[r²SCAN] Mg2MnCdSeTe3 (Pm), in the Mg2CdHgSeTe3 lattice: net spin moment = 0.62 Bohr magnetons per atom